Simulation summary

rev-vdW-DF2 run on a bilayer of WSSe (Se-W-S from the bottom) on MoSSe (S-Mo-Se from the bottom) in AbA AcA stacking, sites lettered from the bottom, anions in capitals, strained to a common lattice (remark: not checked against measurements; sensitive to the choice of valence shells) finished: energy difference ΔE with respect to the AbA BaB stacking order = 71.19 meV per unit cell, perpendicular distance between facing atomic planes of neighbouring layers = 3.765 Å
r2SCAN+rVV10 run on bilayer of WSSe (S-W-Se from the bottom) on WSSe (Se-W-S from the bottom) with its upper layer shifted 5/6 of the cell's long diagonal from AbA AcA stacking, sites lettered from the bottom, anions in capitals, AbA BaB is at 1/3 (remark: not checked against measurements) finished: energy difference ΔE with respect to the AbA BaB stacking order = 46.98 meV per unit cell, perpendicular distance between facing atomic planes of neighbouring layers = 3.454 Å